Simulation summary

We ran HSE on the (31-1) surface of Ca2Hf3O8 in C2/m, monoclinic (outermost layer O, subsurface O and HfO, from the bulk band edges) and found that its ionization energy is 7.6 eV. We ran r²SCAN on the (100) surface of half-Heusler GdPtSb (outermost layer GdSb, subsurface Pt, from the bulk band edges) and found that its ionization energy is 3.4 eV. When the (210) surface of Cs3NiF7 in P4/mbm, tetragonal (outermost layer Cs, subsurface CsF (out of CsNiF), F and 2 F, from the bulk band edges) is calculated with r2SCAN+U, the ionization energy is 5.9 eV. We ran r²SCAN on the (001) surface of LaSbO4 in P2_1/c, monoclinic (outermost layer O, subsurface LaO, from the bulk band edges) and found that its ionization energy is 6.0 eV. We ran HSE on the (0001) surface of AgZnScF6 in P-31c, trigonal (outermost layer a half-occupied layer of Ag, subsurface 3 F, from the bulk band edges) and found that its ionization energy is 7.6 eV. When the (100) surface of CaMnF6 in Fm-3m (ending in F over CaMnF4, from the bulk band edges) is calculated with HSE, the ionization energy is 10.9 eV. We ran HSE on the (100) surface of LiAlCl4 in P2_1/c, monoclinic (outermost layer Cl, subsurface Li, from the bulk band edges) and found that its ionization energy is 8.9 eV. When the (010) surface of BaFe2Se3 in Pmc2_1, orthorhombic (outermost layer Se, subsurface Se and 2 Fe, from the bulk band edges) is calculated with r2SCAN+rVV10, the ionization energy is 5.9 eV.